## TaZn3 (Pm-3m)
r²SCAN results
mean energy of a set of vacancies: 2.19 eV